DFT results

According to DFT-r2SCAN, a sheet of Bi$_2$Sb$_4$TeSe$_8$ has an E$_{mix}$ (reference: Bi$_2$Sb$_4$Te$_9$ and Bi$_2$Sb$_4$Se$_9$ sheets of the same type) of 14.47 meV atom⁻¹.